Computed values

| formula | system | functional | remark | shortest Cl–Pt distance between the molecule and the surface (Cl in the molecule, Pt in the surface) [Å] | shortest Hf–O distance between the molecule and an inhibitor (Hf in the molecule, O in the inhibitor) [Å] | z(Hf, precursor) − z(top heavy atom, undisturbed layer) [Å] | Q_Bader(adsorbate) [e] |
|---|---|---|---|---|---|---|---|
| pristine Pt(111) | HfCl4 adsorbed on a full inhibitor layer of ethanol (bound by EtOH → C2H5O* + ½ H2; 4.2 per nm²), slab cell with a surface area of 1.67 nm² | r2SCAN+rVV10 | the reference layer relaxed to a lower form | 2.64 | 2.23 | 1.3 | 0.01 |